Simulation summary

r²SCAN+rVV10 gives PbMg<sub>2</sub>Cl<sub>6</sub> [#162] an E<sub>f</sub> of -1.95 eV per atom.
r²SCAN predicts that LiTlPdO<sub>4</sub> [#74] has an E<sub>f</sub> of -0.96 eV per atom.
r²SCAN gives RuIrGa<sub>2</sub> [#225] an E<sub>f</sub> of -0.46 eV per atom.
r²SCAN+rVV10 predicts that Ba<sub>2</sub>MgPd<sub>4</sub>Bi<sub>3</sub> [#115] has an E<sub>f</sub> of -0.70 eV per atom.
r²SCAN+U predicts that CsZn2PuBr8 [R-3] has an E<sub>f</sub> of -1.52 eV per atom.
r²SCAN predicts that Ni<sub>4</sub>Rh<sub>3</sub>Zn [#139] has an E<sub>f</sub> of -0.05 eV per atom.
r²SCAN predicts that HfCuAl [#187] has an E<sub>f</sub> of -0.38 eV per atom.
r²SCAN gives MgAg6Zn5 [Cmmm] an E<sub>f</sub> of -0.06 eV per atom.
r²SCAN predicts that SrCdInGa<sub>2</sub> [#119] has an E<sub>f</sub> of -0.45 eV per atom.
r²SCAN gives Sc<sub>6</sub>Ru<sub>2</sub>Bi [#71] an E<sub>f</sub> of -0.48 eV per atom.
r²SCAN gives Ti2Rh3Pd3 [Pmmm] an E<sub>f</sub> of -0.62 eV per atom.
r²SCAN predicts that YIrSn<sub>2</sub> [#63] has an E<sub>f</sub> of -0.69 eV per atom.